Calculated properties

dissociation of adsorbed SiH3N(CH3)2 into adsorbed N(CH3)2 and SiH3 on Si-terminated NbSi2(10-12) with 9.1 preadsorbed Cl atoms per nm², supercell area of 1.53 nm² by harmonic transition-state theory on RPBE//rev-vdW-DF2 (remark: the surface itself rearranges; an adsorbed state may be short-lived; the layer has a lower arrangement that the search missed; the layer rearranges into a higher form than its reference, and a lower one may exist; the search may have missed a lower arrangement of the layer; may include a further rebuilding of the surface; may be too fast, as any rise to the separated fragments isn't counted; the reactant is unbound in this method, so this means little) → log10 of the forward rate constant in s⁻¹ at 200 °C -12.0, log10 of the forward rate constant in s⁻¹ at 300 °C -8.2, log10 of the forward rate constant in s⁻¹ at 400 °C -5.6
adsorbate-free Si0.5Ge0.5(001)-2×1, band of the wag of SiH2 bonded to two Si (mixed with the twist of SiH2 bonded to two Si; rock of SiH3 bonded to Si; one mode per cell) at the reacting site after the step Si2H6(g) → Si2H5* + H* (at the two atoms of one dimer (bare Si and bare Si)), 2.5 nm² surface cell by rev-vdW-DF2 (remark: the product may have lower forms) → harmonic wavenumber 657 1/cm
alpha-quartz SiO2 [P3221], interstitial Ir, charge +3 by r2SCAN (remark: such values missed their lab check) → initial-state O 1s core-level shift (CLS) in binding energy vs. pristine bulk, mean over 2 atoms 2.0 Å from the defect centre 4.79 eV, initial-state O 1s core-level shift (CLS) in binding energy vs. pristine bulk, mean over 2 atoms 2.1 Å from the defect centre 4.66 eV, initial-state O 1s core-level shift (CLS) in binding energy vs. pristine bulk, mean over 2 atoms 2.2 Å from the defect centre 4.36 eV, initial-state O 1s core-level shift (CLS) in binding energy vs. pristine bulk, mean over 2 atoms 3.5 Å from the defect centre 2.71 eV, initial-state O 1s core-level binding energy shift relative to the pristine crystal for an atom 3.7 Å from the defect center 2.38 eV
β-N4Si3 [#176], (Mg_{Si} + Si_{N}) complex, q = -1, N site (3 × Si, 1.73 Å) by r2SCAN (remark: such values missed their lab check; the frozen core may make Si's shifts 10 to 20% too large) → initial-state Si 2p core-level binding energy shift relative to the pristine crystal for an atom 1.3 Å from the defect center -3.76 eV, initial-state Si 2p core-level binding energy shift relative to the pristine crystal for an atom 2.7 Å from the defect center -0.65 eV, Si 2p BE(defective) − BE(pristine), initial state only, single atom, 4th highest value of 4 kinds of site at 3.1 Å from the defect centre -1.31 eV, initial-state chemical shift of the silicon 2p binding energy, referenced to the perfect host, for the atom with the 3rd highest value among 4 distinct kinds located 3.1 Å from the centre of the defect -1.25 eV, initial-state ΔEB(Si 2p) w.r.t. perfect crystal (one atom at r = 3.1 Å from defect center, 2nd highest value of 4 site types at this r) -1.01 eV, Si 2p binding energy shift from the defect-free crystal in the initial-state approximation, for one atom 3.1 Å from the defect centre (highest value of 4 site types at this distance) -0.91 eV
an O vacancy with added 2 F near the interface of monoclinic HfO2(001) on amorphous SiO2, 1.5 Å into the monoclinic HfO2 from interface 1 by r2SCAN (remark: one site in one model; not checked against measurements) → binding energy (positive if bound) relative to 2 separate atoms of interstitial F 3.4 Å into the monoclinic HfO2 (Fermi level at the CBM of monoclinic HfO2) 2.69 eV
Zr on Pd's site in amorphous Pd80Si20, mean over sites by r2SCAN (remark: a learned potential made the glass) → QTAIM charge of Zr 1.80 e, Bader atomic volume of Zr 12.4 Å3, μ(Zr) 0 Bohr magnetons, distance from Zr to its nearest neighbor 2.65 Å
Ni2Al3 [P-3m1], Ag migration by the vacancy mechanism, on Al's site, paired with a vacancy of Al by PBEsol on r2SCAN geometries (remark: not checked against measurements; an upper bound; activation energies built on it missed their lab check) → barrier to migration parallel to the (001) plane 0.91 eV, upper bound on the barrier to 3D long-range migration, Em 1.66 eV, E_saddle,max (solute hops) − E_min (solute–vacancy pair) 0.91 eV
4H-CSi, (B_{C} + Mg_{Si}) complex, 4H polytype, charge -2, spin 1/2, on the quasi-cubic site of C and the quasi-cubic site of Si, about C3v symmetry, nucleus: Mg with 3 C at 2.07 Å and 1 B at 2.21 Å, part of the defect, 2.21 Å from the atom with the most spin by HSE06 → magnesium-25 quadrupole coupling constant eQV_zz/h 15.6 MHz, η_EFG 0.00, site spin magnetisation (Voronoi-cell integration) 0.112 electrons, site-projected net spin of s character (PAW sphere) 0.007 electrons, p contribution to the site's PAW-sphere spin magnetisation 0.025 electrons, Nd↑ − Nd↓ in the atom's PAW sphere 0.007 electrons
monoclinic HfO2, Pd_{Hf} center, charge +2, spin 1, about C1 symmetry, nucleus: O with 3 Hf at 2.16 to 2.22 Å, 2.61 Å from the atom with the most spin by r2SCAN on HSE06 geometries (remark: in a test radical the isotropic part was over 25% off the all-electron value) → isotropic hyperfine interaction with the oxygen-17 nucleus -44.2 MHz, uniaxial hyperfine constant b of the oxygen-17 nucleus (A∥ = a + 2b) -54.4 MHz
AlNi [#221], F-O pair (both atoms off-center substitutionals on Ni sites), CsCl structure type, 108-site cell, pair separation 2.35 Å (site separation 2.86 Å), no common host neighbour, F with 2 Al neighbours, O with 4 Al and 1 Ni neighbours by PBEsol on rescaled r2SCAN geometries (remark: not checked against measurements; may include binding to the vacancies beside the guests; the interaction reaches far, so further shells and periodic images may matter) → binding energy Eb (positive values indicate an attractive interaction) 0.856 eV
bare Si(100) slab with p(2×2) dimer buckling, surface Si atom (bonded to 3 Si, and to N of the adsorbate; 0.5 Å below the adsorbate-free surface's top heavy atom) beside intact adsorbed EtNH2, adsorbate coverage of 0.85 per nm² by r2SCAN ΔSCF on r2SCAN+rVV10 geometries → Si 2p3/2 binding energy (referenced to the vacuum level of the adsorbate-free surface, calibrated to one measured line) 104.97 eV, ΔBE(Si 2p3/2) vs. the substrate peak 0.73 eV, Si 2p3/2 CLS in the initial-state approximation, relative to the substrate peak 0.57 eV, ΔBE_final(Si 2p3/2) vs. substrate peak 0.16 eV
2H-AlN, (Hf_{Al} + V_{Al}) complex, charge +1, spin 3/2, about Cs symmetry, nucleus: Al with 4 N at 1.87 to 1.88 Å, 1.87 Å from the atom with the most spin, mean of 2 alike by DD-PBE0 on HSE06 geometries (remark: the ground state is unsure; the isotropic part lacks core polarization) → ²⁷Al isotropic hyperfine coupling constant -9.49 MHz, ²⁷Al anisotropic hyperfine constant b (A∥ = a + 2b) 0.39 MHz
Nb2 cluster adsorbed on clean MgO(100), most stable structure located, not reacted with the substrate by HSE06+D3(BJ)//r2SCAN+rVV10 (remark: the same calculation in r2SCAN+rVV10 missed its lab check) → Eb = [n E_adatom/slab − E_cluster/slab − (n − 1) E_slab]/n 1.51 eV, energy required to detach a single atom from the cluster onto the bare surface as an isolated adatom 3.02 eV, energy released per atom on forming the adsorbed cluster from free gas-phase atoms (positive if exothermic) 3.33 eV
amorphous Ga2O3, O atom (bonded to 3 Ga; 3.91 Å from the defect) at interstitial H (charge -1; as a hydroxyl; nearest metals Ga at 2.4 Å, Ga at 2.6 Å, Ga at 3.0 Å, Ga at 3.4 Å and Ga at 3.4 Å) by HSE06 on r2SCAN geometries (remark: such values missed their lab check; a learned potential made the glass; metals trap two of the electrons; includes a lasting rearrangement of the glass) → ¹⁷O quadrupole coupling C_Q (eQV_zz/h) 5.52 MHz
gaseous TiCl(NMe2), name: chloro(dimethylamido)titanium by G0W0@ωB97X-D3(BJ)//ωB97X-D3(BJ) (remark: not checked against measurements) → binding energy of occupied level 1, counted from the highest, with levels of like energy grouped 6.9 eV, binding energy of occupied level 2, counted from the highest, with levels of like energy grouped 7.8 eV, binding energy of occupied level 3, counted from the highest, with levels of like energy grouped 8.9 eV, binding energy of occupied level 4, counted from the highest, with levels of like energy grouped 10.9 eV, binding energy of occupied level 5, counted from the highest, with levels of like energy grouped 11.4 eV, binding energy of occupied level 6, counted from the highest, with levels of like energy grouped 11.9 eV
In-Ga-O in the amorphous phase (In:Ga at. ratio 2:1), O atom (bonded to 2 In and 1 Ga; 2.80 Å from the defect) at an O vacancy holding one H (charge +1; as H on metal; the missing O was bonded to 2 In and 1 Ga; nearest metals Ga at 1.9 Å, In at 2.3 Å, In at 2.6 Å, In at 3.2 Å and In at 3.4 Å) by HSE06 on r2SCAN geometries (remark: such values missed their lab check; a learned potential made the glass) → ¹⁷O quadrupole coupling C_Q (eQV_zz/h) 6.71 MHz